Formula, Case, Theory, Remark, Result
"reconstructed a-SiO2 surface with OH, where Cl has displaced OH at 0.7 per square nanometre", "recoil ejection of Cl from the surface, Cl atom 0.81 Å below the topmost atom, with 1 Cl-Si bond to the surface, 6.207 eV recoil along the outward surface normal, 1.45 nm² cell, 0 K, single trajectory", r2SCAN molecular dynamics, a learned potential made the glass, force pulling the Cl back (at 10.3 fs) 3.16 eV/Å; force pulling the Cl back (at 19.3 fs) 3.12 eV/Å; force pulling the Cl back (at 32.8 fs) 2.61 eV/Å; force pulling the Cl back (at 49.3 fs) 1.43 eV/Å; force pulling the Cl back (at 73.3 fs) 0.68 eV/Å; force pulling the Cl back (at 104.8 fs) 0.26 eV/Å
"initially bare monoclinic ZrO2(-111), then modified (O replaced by 2 Cl: 0.8 per nm²)", "recoil ejection of Cl from the surface, kick along the outward normal to the Cl atom, which has 2 Cl-Zr bonds to the surface and lies 0.16 Å below the highest atom, 1.33 nm² cell at 0 K, one trajectory after a recoil of 6.208 eV", r2SCAN molecular dynamics, -, force pulling the Cl back (at 9.18 fs) 1.88 eV/Å; force pulling the Cl back (at 19.38 fs) 1.97 eV/Å; force pulling the Cl back (at 28.8 fs) 1.66 eV/Å; force pulling the Cl back (at 41.38 fs) 1.26 eV/Å; force pulling the Cl back (at 55.44 fs) 0.95 eV/Å; force pulling the Cl back (at 68.3 fs) 0.70 eV/Å
"initially bare NiAl(110), then modified (added Cl: 4.3 per nm²)", "recoil ejection of Cl from the surface, kick along the outward normal to the Cl atom, which has 1 Cl-Ni and 1 Cl-Al bonds to the surface and is outermost, 0.92 nm² cell at 0 K, one trajectory after a recoil of 4.006 eV", r2SCAN molecular dynamics, -, force pulling the Cl back (at 13.01 fs) 1.74 eV/Å; force pulling the Cl back (at 24.18 fs) 1.62 eV/Å; force pulling the Cl back (at 39.81 fs) 1.27 eV/Å; force pulling the Cl back (at 55.18 fs) 0.89 eV/Å; force pulling the Cl back (at 76.79 fs) 0.52 eV/Å; force pulling the Cl back (at 100.16 fs) 0.27 eV/Å